tetragonal RbKBrI (P4/mmm, #123), (1 1 0)-oriented surface, slab thickness = 13.8 Å by HSE06+D3(BJ) -> electron affinity 1.43 eV
monoclinic HfSTe (P2_1/m, #11), two-dimensional crystal, 2-layer slab by LDA (remark: doubtful) -> work function 5.20 eV